Computed values

When a surface Mo atom (bonded to 10 Mo, and to O of the adsorbate; 0.1 Å above the adsorbate-free surface's top heavy atom; one of 2 alike) beside intact adsorbed acetylacetone (enol) on clean Mo(110) (coverage 0.89 per nm²) is calculated with r²SCAN+rVV10, the minimum bond distance r_min(Mo–Mo) is 2.69 Å, the longest Mo–Mo bond length is 3.22 Å and the molybdenum–oxygen bond distance to the adsorbate is 2.22 Å.